formula & system & theory & remark & initial-state Ga 1s binding-energy shift (relative to its element's mean in the defect-free film) [eV] & initial-state Ga 1s binding-energy shift (relative to the same atom without the defect) [eV] \\
\hline
amorphous In-Ga-Zn oxide (In:Ga:Zn = 2:1:2) & Ga atom (bonded to 5 O; 3.07 Å from the defect) at an O vacancy (charge +2; the missing O was bonded to 2 In and 1 Zn; nearest metals In at 1.7 Å, In at 2.4 Å, Zn at 2.8 Å, Ga at 3.1 Å and Zn at 3.5 Å) & r²SCAN & not checked against measurements; a learned potential made the glass; without the cell's charged background, about 0.2 eV higher per unit of positive charge; with the core hole its sign may differ & 0.26 & 0.31 \\